1. Pd5SnP (P4/mmm): PET-OMAD-S (machine-learned potential) formation energy -0.60 eV/atom
2. In2B3AsSb4 (R3m): r2SCAN meta-GGA formation energy 0.29 eV/atom
3. TiNbNi₂Zn₂ (P3̄m1): r2SCAN meta-GGA formation energy -0.28 eV/atom
4. ordered GeS₀.₅Te₁.₅ (P3̄m1): SOGGA (remark: doubtful: it includes the strain energy of another functional's geometry) formation energy -0.02 eV/atom
5. Pb₂SnHgS₄ (P2/m): DFT (PBEsol) formation energy -0.39 eV/atom
6. RuAg₇ (I4/mmm): r2SCAN meta-GGA formation energy 0.25 eV/atom
7. CrMn₃S₆ (R3̄): MACE-MPA-0 (machine-learned potential) formation energy -0.62 eV/atom
8. Rb3Cl2Br (P-3m1): PBEsol+D3 formation energy -2.25 eV/atom
9. Ca₂MnSbO₆ (C2/m): DFT-LDA (remark: not the ground state; doubtful: it includes the strain energy of another functional's geometry) formation energy -2.39 eV/atom
10. V₄MoIr₅ (P4/mmm): MACE-MPA-0 (machine-learned potential) formation energy -0.45 eV/atom
11. ZnSiS (P3m1): rev-vdW-DF2 formation energy -0.06 eV/atom
12. Sc2Fe2Ge3 (Cmcm): DFT (PBEsol) formation energy -0.57 eV/atom